compound	space group	theory	net spin moment [μB/atom]
NiTmAs	#216	PBEsol	0.59